DFT results

Hg3RhSe2F5 (No. 12)
functional: r²SCAN+D4
formation energy: -1.2 eV/atom